Simulation summary

lutetium orthoaluminate [Imma, orthorhombic], under +3% shear between [100] and [010]; PET-OMat-S (machine-learned potential); energy relative to the unstrained cell: 2.938 meV/atom; shear stress: 3.078 GPa